Computed values

[PBEsol+SOC] Al1 Ga1 In2 P4 (space group P3m1, trigonal), pressurized to 2 GPa (remark: without LO-TO splitting): top optical phonon = 445 cm⁻¹
[DFT-LDA] Al1 O3 Pb1 (space group P-31m, trigonal): mean electron mass = 0.19 electron masses